[r2SCAN meta-GGA] VNi2Cu (P4/mmm): Ni–Cu nearest-neighbor distance = 2.50 Å, V–Ni nearest-neighbor distance = 2.51 Å